Compound	Case	Method	Ionization potential (IP) [eV]
AlCl3	Pb incorporated on the Al sublattice (Pb(Al)) in a sheet, site fraction 1/8	mBEEF	7.30